DFT results

N2VW in C2/c, monoclinic
functional: DFT-PBEsol
mean distance from the V site to its 6 nearest neighbours: 2.107 Å

NbO8V3 in P2/m, monoclinic
functional: DFT-PBE
mean distance from the V site to its 6 nearest neighbours: 1.973 Å

PtS4V in P2/m, monoclinic
functional: PBE+D3(BJ)
mean distance from the V site to its 6 nearest neighbours: 2.376 Å

VO2 in P42/mnm, on the lattice of NbO2
functional: DFT-PBEsol
mean distance from the V site to its 6 nearest neighbours: 2.020 Å

S2Se6VW3 in Pm, monoclinic
functional: PBE+D3(BJ)
mean distance from the V site to its 6 nearest neighbours: 2.444 Å

CCrNV in Cm, monoclinic
functional: DFT-PBEsol
remark: not the ground state
mean distance from the V site to its 6 nearest neighbours: 2.045 Å

Li2Mn3VO8 in C2/m
functional: DFT-PBE
mean distance from the V site to its 6 nearest neighbours: 1.980 Å